Formula & System & Functional & Remark & BE(As 3d5/2) relative to E_vac of the surface prior to adsorption (single-line experimental calibration) [eV] \\
\hline
pristine InAs(110) & surface As atom (bonded to 3 In, and to In of the adsorbate; 0.3 Å below the adsorbate-free surface's top heavy atom) beside the adsorbed product of the step InMe3 → InMe2* + Me*, θ = 0.64 nm⁻² & r2SCAN ΔSCF on r2SCAN+rVV10 geometries & its lab check passed, but had no case like this; its calibration, in a metal, may not carry over; the product may have lower forms & 45.48 \\